Computed values

With HSE06, we obtain for beta-gallium(II) sulfide a calculated VBM–CBM gap of 2.33 eV. Experiment gives GaS (P63/mmc) a band gap of 2.5 eV. With r2SCAN, we obtain for Ni₉Zn₂Ga in P4/mmm a real part ε_1 of the complex permittivity for 633 nm light of -11 and an ε_2 at 633 nm of 21. Calculations on PbZnCo₂F₈ in P2/m with r²SCAN+U yield a net spin moment of 0.00 μB/atom. Calculations on BaPd₄Zn₈ in I4/mmm with r2SCAN yield an interband imaginary permittivity ε″ at 3 eV of 9.9 and an interband imaginary permittivity ε″ at 5 eV of 5.1. With r2SCAN, we obtain for Au7P10I in P-62m a calculated smallest direct band-gap energy E_g,dir of 0.84 eV and a calculated band gap with SOC of 0.67 eV. With r2SCAN, we obtain for Y₂Mo₃O₁₂ (yttrium molybdate) in C2/c a single-crystal elastic constant C11 of 130 GPa, a single-crystal elastic constant C12 of 30.3 GPa, a single-crystal elastic constant C13 of 74.6 GPa, a single-crystal elastic constant C22 of 128 GPa, a single-crystal elastic constant C23 of 60.7 GPa and a single-crystal elastic constant C33 of 132 GPa. With r²SCAN+rVV10 shifted to the HSE06 gap, we obtain for Na2SrCeTe4 in P2/m a n (λ = 589 nm, E nearly ⊥ ab) of 2.82, a n_b(589 nm) of 3.19 and an index of refraction at 5° to the a-axis for a wavelength of 589 nm of 3.22. With r2SCAN, we obtain for La₂SiO₄Se in Pbcm a K_0 of 104 GPa. Calculations on Cs2FeBr4 in P-1 with r²SCAN+U+rVV10 yield a V_zz(Fe) of 19.4 ×10²¹ V/m² and a (V_xx − V_yy)/V_zz at the Fe site of 0.07. With HSE06, we obtain for HfNbMoAl in F-43m a calculated band gap with SOC of 0.00 eV. Calculations on Sr₂GaSi in Amm2 with r2SCAN yield a resistivity–mean free path product along the worst axis of 173 ×10⁻¹⁶ Ω m². Calculations on Co₃Cr₃Sb₂O₁₆ in P1 with r²SCAN+U shifted to the HSE06 gap yield a principal index of refraction at λ = 589 nm with vibration direction 19° from c of 2.43, an index of refraction at 53° to the a-axis for a wavelength of 589 nm of 2.71 and a refractive index at 589 nm for light polarized at 25° to b of 3.11. Calculations on ZrAgAl in Pnma with r2SCAN yield a g(E_F) of 0.34 per eV per atom. Calculations on ZnMo₈O₁₀ in I4₁ with r²SCAN+U yield an E_above_hull of 292 meV per atom and a ρ of 7.00 g cm⁻³. With r²SCAN+rVV10, we obtain for ZnIn2Te4 in I-4 an E_f of -0.47 eV/atom. With r²SCAN+rVV10, we obtain for CdInGaTe₂Se₂ in C2 a cell volume per atom of 30.7 Å³ per atom.